When a free-standing HfO2 slab (parent phase: polar orthorhombic Pca21, orientation: (001), cation layers: 6) (polar axis c, with 2 × (O added as a peroxide) on each face per 26 Å² cell, faces named by its polarization as cut) is calculated with LDA on r2SCAN+rVV10 geometries (remark: not checked against measurements; the film left that phase as it relaxed, and what it became depends on the search), the surface excess energy per unit area relative to the parent crystal and gaseous O2 at 0 K, averaged over both sides is 1.716 J/m2, the relative energy ΔE taking the bulk m-phase (P21/c) and isolated O2 at 0 K as zero is 516.1 meV per cation and the ΔE_vac (P+ surface minus P− surface) is 0.00 eV.

We ran PBEsol on r2SCAN+rVV10 geometries on a free-standing (112) film of 4 cation layers cut from tetragonal (P42/nmc) ZrO2 (indexed on a 3.6 × 3.6 × 5.2 Å cell, bare) (remark: not checked against measurements; the film left that phase as it relaxed, and what it became depends on the search) and found that its surface excess energy per unit area relative to the parent crystal, averaged over both sides is 1.292 J/m2, its ΔE_tot w.r.t. the bulk P21/c phase is 824.2 meV per cation and its abs. face-to-face vacuum-level offset is 0.00 eV.